Calculated properties

1. Ca₂Pt₂ZnAl in Ibam, (110) face, outermost layer Pt, subsurface Ca: r²SCAN work function 3.52 eV
2. ytterbium nickel borocarbide in I4/mmm, (001) face, outermost layer B, subsurface 2 Ni: r²SCAN work function 5.46 eV
3. LaMgPd in P6̄2m, (112̄0) face, outermost layer 2 Mg, subsurface 3 Pd: r²SCAN work function 3.31 eV
4. TaV2O6 in P42/mnm, (001) surface, ending in VO2 over TaO2: r²SCAN work function 4.27 eV